Calculations on AgSr3HBrF3 in Imm2 with HSEsol yield a total magnetic moment per atom of 0.00 μ_B/atom.
With r2SCAN meta-GGA, we obtain for Zn3CdMg2Sr3Sb6 in Pnma an E_form of -0.65 eV atom⁻¹.
With r2SCAN meta-GGA, we obtain for Zn3CuLuCaAs4 in P3m1 a B0 of 75 GPa.
With r2SCAN meta-GGA, we obtain for the (100) facet of TaScO4 in Cmmm a VBM depth below vacuum of 7.33 eV.
With GGA-PBEsol, we obtain for CaGe in Cmcm a shear modulus of 36 GPa and a Young's modulus (Y) of 88 GPa.
Calculations on the (310) facet of tetragonal GeO2 with r2SCAN meta-GGA yield an E_surf of 1.41 J/m2.
Calculations on CuSrBS4 in I4/mcm with r2SCAN meta-GGA yield an E_form of -0.97 eV atom⁻¹.
Calculations on Al2BeSe4 in I-4 with HSE06 hybrid DFT yield a theoretical direct band gap of 3.28 eV.
Calculations on VAgTeO6 in Cc with r2SCAN+U yield a density of 5.02 g/cc and an E_compound − E_competing phases of 27 meV/atom.
With r2SCAN+rVV10, we obtain for HgSrK2Sb2 in Pmc2_1 a shear modulus of 16 GPa and a Young's modulus (Y) of 40 GPa.
Calculations on Be3SiAs2Te2 in P-4m2 (temperature: 300, mass of: Si, mass: 72.6) with Boltzmann equation in r2SCAN+rVV10, with Si's mass set to 72.6 yield a share of κ_lat due to interband phonon tunnelling at 300 K (r2SCAN, Boltzmann equation, mass substitution on one element) of 0.08 %, a four-phonon contribution to the total scattering rate of heat-carrying phonons at 300 K with one element's mass modified (BTE, r2SCAN) of 8.4 %, a mean free path Λ50 at which the normalized cumulative κ_lat reaches 0.5 (r²SCAN BTE, one element's mass modified, T = 300 K) of 147.9 nm, a κL along a at 300 K (BTE, r2SCAN, one element's mass modified) of 63.58 W m-1 K-1, a b-axis lattice thermal conductivity at 300 K (BTE, r2SCAN) with the atomic mass of one element changed of 63.58 W m-1 K-1 and a lattice thermal conductivity along the c axis at 300 K (BTE, r2SCAN, one element's mass modified) of 37.94 W m-1 K-1.
Calculations on Mn3Ba4O10 in Cmce (temperature: 300) with Boltzmann equation in PET-OMat, on a structure that the potential relaxed and DFT didn't yield a mean lattice thermal conductivity κL at 300 K (BTE, machine learning potential) of 2.04 W m-1 K-1, a maximum directional lattice thermal conductivity κ_lat at T = 300 K (BTE with MLIP force constants) of 2.31 W m-1 K-1, a smallest principal value of the MLIP-based BTE lattice thermal conductivity tensor at 300 K of 1.68 W m-1 K-1, a ratio of largest to smallest principal lattice thermal conductivity at 300 K from the phonon Boltzmann equation with a machine-learnt potential of 1.37, an isotropic average of κl at 300 K in the absence of isotopic disorder (MLFF-based Boltzmann transport calculation) of 2.04 W m-1 K-1 and a phonon ⟨Γ/ω⟩ at 300 K (MLIP, BTE) of 2.75 %.
Calculations on CdLuF5 in C2/c with PBE0 yield a total magnetic moment per atom of 0.00 μ_B/atom.
Calculations on Sn5ZnIr4TaSc4Li5 in I-4 with r2SCANh yield a total magnetic moment per atom of 0.00 μ_B/atom.
Calculations on TiLaAsO6 in P6_322 with r2SCAN+U yield a B0 of 157 GPa.
Calculations on GaHg2AgTe4 in Pmn2_1 (temperature: 300) with r2SCAN+rVV10 yield a c-axis κ_lat at 300 K from first-principles Boltzmann transport (r²SCAN) of 0.47 W m-1 K-1.
Calculations on Zn4MgS5 in I-4 (temperature: 300) with Boltzmann equation in r2SCAN+rVV10 yield a directionally averaged lattice thermal conductivity κL at 300 K from the r2SCAN phonon BTE of 21.29 W m-1 K-1, a minimum over directions of the lattice thermal conductivity (LTC) at 300 K using r²SCAN with a dispersion correction of 20.5 W m-1 K-1, a ratio of maximum to minimum directional lattice thermal conductivity at 300 K from the Boltzmann transport equation with the r2SCAN functional of 1.06, a mean fractional phonon linewidth at T = 300 K from r²SCAN Boltzmann transport calculations of 1.46 % and a ratio of coherence conductivity κc to total lattice thermal conductivity κL at 300 K (BTE with the r2SCAN functional) of 0.78 %.
With HSE06 hybrid DFT, we obtain for ULi5S5 in C2/m a theoretical VBM–CBM gap of 2.60 eV.
Calculations on the (20-21) facet of Mo3Hf2Si in P6_3/mmc with r2SCAN meta-GGA yield an E_surf of 2.57 J/m2.
Calculations on the (110) facet of Zn4Te3S in Pmc2_1 with r2SCAN meta-GGA yield an E_surf of 0.29 J/m2.
Calculations on HgNbHf2B4 in R-3m (spin-orbit: if heavy) with Ziman's formula (on r2SCAN's electron-phonon coupling, with PBEsol's spin-orbit correction) yield a (1/ρ)(dρ/dT) of the phonon-limited resistivity at 300 K in r2SCAN with any SOC correction of 0.404 % per K.
With r2SCAN+rVV10, we obtain for Al5ScC4O in R3m a theoretical VBM–CBM gap of 0.86 eV.
With Boltzmann equation in PET-OMat, on a structure that the potential relaxed and DFT didn't, we obtain for Ni2NaKO4 in P1 (temperature: 300) a relative coherence contribution to the lattice thermal conductivity at 300 K (BTE, machine-learned potential) of 38.00 %, a relative weight of the four-phonon channel in the scattering of phonons that carry heat, from MLIP-based Boltzmann transport at 300 K of 16.0 %, a phonon mean free path at which the normalized cumulative κL reaches 0.5 (BTE with an MLFF, T = 300 K) of 3.6 nm, an aa component of the lattice thermal conductivity tensor at 300 K (phonon Boltzmann equation, ML interatomic potential) of 0.82 W m-1 K-1, a MLIP-based phonon thermal conductivity in the b direction at 300 K from Boltzmann transport theory of 0.99 W m-1 K-1 and a lattice thermal conductivity along the c axis at 300 K (BTE, MLIP) of 3.67 W m-1 K-1.
Calculations on Ti2N2F in I4/mmm with r2SCAN, from the optical spectrum yield a conduction-electron plasma energy of 4.36 eV.